Calculated properties

Within r²SCAN, CuN2Ti4Zn (space group P-6m2, No. 187) is found to have an absorption of a small sphere in water (400 to 700 nm) of 15 μm²/μm³ and an absorption of a small sphere in water (700 to 1350 nm) of 6.0 μm²/μm³. Ca2F8NaV (space group Cmmm, No. 65) was studied in r²SCAN+U, where its hole mass (along b) equals 29 m_e and its hole mass (along a) equals 36 m_e.